Mg2CrV3O11 in P-1
functional: r2SCAN+U shifted to the HSE06 gap
refractive index n for 589 nm light polarised at 34° to the c axis: 2.08
n(589 nm) at 12° from the b axis: 2.14
refractive index at 589 nm in a direction 54° from the a axis: 2.18

4H-Ge
functional: r2SCAN shifted to the HSE06 gap
RI at 589 nm (polarization ⊥ c): 5.07
refractive index along the c axis at 589 nm: 4.69
expt.: Ge (Fd-3m): refractive index = 4.2 (at 2100 nm); Ge (diamond, Fd-3m): refractive index = 4.02 (298 K)

NpCu₂Ag₂S₄ in C2/m, no. 12
functional: r2SCAN shifted to the HSE06 gap
refractive index n for 589 nm light polarised at 20° to the c axis: 3.23
n(589 nm) at 31° from the b axis: 3.47
refractive index at 589 nm in a direction 56° from the a axis: 3.67

AgLaO₂ in R-3m, no. 166
functional: r2SCAN shifted to the HSE06 gap
RI at 589 nm (polarization ⊥ c): 2.18
refractive index along the c axis at 589 nm: 2.08

AcVO4 in I41/amd
functional: r2SCAN shifted to the HSE06 gap
RI at 589 nm (polarization ⊥ c): 1.94
refractive index along the c axis at 589 nm: 2.11

UPm₂Rb₂S₆ in C2/m, no. 12
functional: r2SCAN+rVV10 shifted to the HSE06 gap
refractive index along c* at a wavelength of 589 nm: 2.00
refractive index at 589 nm in a direction 11° from the a axis: 2.18
n(589 nm) at 11° from the b axis: 2.18

Pd₂TiMgSb₂ in I-42d, no. 122
functional: r2SCAN shifted to the HSE06 gap
RI at 589 nm (polarization ⊥ c): 4.54
refractive index along the c axis at 589 nm: 3.94

NaPdS₂O₈ in C2/m, no. 12
functional: r2SCAN shifted to the HSE06 gap
refractive index n for 589 nm light polarised at 44° to the c axis: 1.92
refractive index at 589 nm in a direction 45° from the a axis: 2.16
refractive index at 589 nm for light polarized along b: 2.19

La₄Ba₃O₉ in R3, no. 146
functional: r2SCAN shifted to the HSE06 gap
RI at 589 nm (polarization ⊥ c): 1.98
refractive index along the c axis at 589 nm: 1.97

IrLaF₆ in P-31c, no. 163
functional: r2SCAN shifted to the HSE06 gap + SOC
RI at 589 nm (polarization ⊥ c): 1.60
refractive index along the c axis at 589 nm: 1.63

InTlP₂S₇ in C2, no. 5
functional: r2SCAN+rVV10 shifted to the HSE06 gap
589 nm index of refraction with vibration direction nearly normal to (001): 2.47
refractive index at 589 nm for light polarized along b: 2.49
refractive index at 589 nm in a direction 4° from the a axis: 2.56

URbF₅ in P2₁/c, no. 14
functional: r2SCAN+U shifted to the HSE06 gap
589 nm index of refraction with vibration direction nearly normal to (001): 1.55
refractive index at 589 nm in a direction 6° from the a axis: 1.56
refractive index at 589 nm for light polarized along b: 1.59
expt.: URbF5 (phase not stated): refractive index = 1.512 (least principal value)

C₄H₁₄Ga₂N₂Se₅ in C2/c, no. 15
functional: r2SCAN+rVV10 shifted to the HSE06 gap
refractive index at 589 nm for light polarized along b: 2.08
refractive index at 589 nm in a direction 5° from the a axis: 2.08
589 nm index of refraction with vibration direction nearly normal to (001): 2.29

Na2CdGeF8 in Cmmm
functional: r2SCAN shifted to the HSE06 gap
refractive index na at 589 nm: 1.43
refractive index at 589 nm for light polarized along b: 1.40
refractive index along the c axis at 589 nm: 1.42

InBi₃S₆ in R3m, no. 160
functional: r2SCAN shifted to the HSE06 gap + SOC
RI at 589 nm (polarization ⊥ c): 4.59
refractive index along the c axis at 589 nm: 4.30

KHgC₂N₂I in Cmcm, no. 63
functional: r2SCAN shifted to the HSE06 gap + SOC
refractive index na at 589 nm: 1.97
refractive index at 589 nm for light polarized along b: 1.95
refractive index along the c axis at 589 nm: 2.03

Nd₆Si₄S₁₇ in P-1, no. 2
functional: r2SCAN shifted to the HSE06 gap
refractive index at 589 nm in a direction 37° from the a axis: 2.47
n(589 nm) at 43° from the b axis: 2.51
refractive index n for 589 nm light polarised at 30° to the c axis: 2.54

C₁₈H₂₀CuN₆O₈ in P-1, no. 2
functional: r2SCAN+rVV10 shifted to the HSE06 gap
n(589 nm) at 12° from the b axis: 1.49
refractive index at 589 nm in a direction 20° from the a axis: 1.79
refractive index n for 589 nm light polarised at 25° to the c axis: 1.92

Ba2AgF8 in Immm
functional: r2SCAN shifted to the HSE06 gap
refractive index na at 589 nm: 1.58
refractive index at 589 nm for light polarized along b: 1.99
refractive index along the c axis at 589 nm: 1.91

Mg(NH3)2Cl2 in Imma
functional: r2SCAN+rVV10 shifted to the HSE06 gap
refractive index na at 589 nm: 1.65
refractive index at 589 nm for light polarized along b: 1.61
refractive index along the c axis at 589 nm: 1.65

Zn₅TeSe₄ in R3m, no. 160
functional: r2SCAN shifted to the HSE06 gap + SOC
RI at 589 nm (polarization ⊥ c): 2.72
refractive index along the c axis at 589 nm: 2.77

BaUNbO6 in P-31c
functional: r2SCAN+U shifted to the HSE06 gap
RI at 589 nm (polarization ⊥ c): 2.09
refractive index along the c axis at 589 nm: 1.90

V₂Zn₂O₇ in P-1, no. 2
functional: r2SCAN shifted to the HSE06 gap
n(589 nm) at 44° from the b axis: 2.15
refractive index at 589 nm in a direction 26° from the a axis: 2.26
n(589 nm) at 47° from the b axis: 2.27

CuAg₂BrCl₂ in Cmc2₁, no. 36
functional: r2SCAN+rVV10 shifted to the HSE06 gap
refractive index na at 589 nm: 2.15
refractive index at 589 nm for light polarized along b: 2.19
refractive index along the c axis at 589 nm: 2.36